formula  space group  case  functional  calculated bandgap [eV]
Ga4Al2P3As3  Cm, #8  uniaxial [010] strain of +3%  PBE+D3(BJ)  0.80
AgInCl4  C2/m  -  HSE06@PBE  3.28
Li4ZrS3O  Cmc2_1, #36  uniaxial ε_[100] = +1.6%, ε_⊥ = 0  GGA-PBE  2.61
ordered SnS1.5Se0.5  Cm, #8  Cm ordering, 33% unlike pairs  LDA  0.47
Ba2CdO3  C2/c  -  PBE0@PBE  4.32
Ti2V2Si3Ge  Pmm2, #25  uniaxial [001] strain of -1.5%  GGA-PBEsol  0.00
WMo2S6  P3m1, #156  uniaxial [11-20] strain of -1%  PBE0@PBE  1.98
Ca2SrZr3O9  P4/mmm, #123  -  HSE  4.84